formula & symmetry & case & method & remark & electron affinity χ [eV] & observed \\
\hline
(10$\bar{1}$0)-oriented wurtzite gallium antimonide surface & P6$_{3}$mc & film thickness 3.7 Å & PBEsol & - & 3.76 & GaSb (cubic, F-43m): electron affinity 4.06 eV (300 K) \\
GaVC2 & P63mc & (10-10) surface, 8.6 Å film & optB88-vdW & - & 3.86 & - \\
MgGe$_{3}$O$_{4}$ & - & 2D slab & LDA & doubtful & 3.59 & - \\
(0001)-oriented 4H-germanium surface & - & H-terminated 19.7 Å slab & HSE06 & - & 3.82 & - \\
(11$\bar{2}$0)-oriented GaAl$_{3}$AsSb$_{3}$ surface & R3m & film thickness 10.8 Å & r²SCAN+rVV10 & - & 4.29 & - \\
3R-WS2 & R3m & sheet, 3 layers & PW91 & doubtful & 3.92 & - \\
(110)-oriented HfMoN$_{2}$O$_{2}$ surface & C2/m & film thickness 3.7 Å & r²SCAN & - & 4.25 & - \\
(111)-oriented diamond cubic silicon surface & - & H-terminated 9.4 Å slab & LDA & - & 3.90 & - \\
CdI2-type magnesium iodide & - & 2D slab, 1 monolayer & rVV10 & - & 3.00 & - \\
(11$\bar{2}$0)-oriented HfZr$_{2}$S$_{6}$ surface & P$\bar{3}$m1 & film thickness 4.7 Å & PBE & - & 4.81 & - \\
ordered W$_{0.5}$Mo$_{0.5}$S$_{2}$ & Cm & 2D slab, 1 monolayer & HSE06@PBE & - & 3.72 & - \\
(110)-oriented zinc-blende tin carbide surface & - & H-terminated 7.1 Å slab & HSE06+D3(BJ) & - & 2.12 & - \\
(110)-oriented zinc-blende Sn$_{0.5}$Ge$_{0.5}$ surface & - & H-terminated 8.8 Å slab & PBE & - & 3.97 & - \\
YScIn2N4 & Cm & (010) surface, 8.3 Å film & PBEsol & - & 3.85 & - \\
(11$\bar{2}$0)-oriented ordered GaAs$_{0.4}$Sb$_{0.6}$ surface & R3m & film thickness 4.2 Å & PBEsol & - & 3.87 & - \\
(010)-oriented In$_{3}$PAs$_{2}$ surface & Imm2 & film thickness 12.7 Å & WC & - & 3.97 & - \\